At the PBEsol+DMFT level, MoOBr2 in C2/m (+1.2% biaxial strain in the (100) plane) shows a largest long-lived d-shell local moment in the paramagnetic state of 0.270 μ_B, a maximum short-time (τ = 0) d-shell moment of 1.727 μ_B and a quasi-particle mass in units of the bare band mass of 1.298.

At the GLLB-SC level, AlBiB2O6 in C2, #5 (remark: doubtful) shows a directionally averaged hole effective mass (harmonic mean) of 2.467 m₀.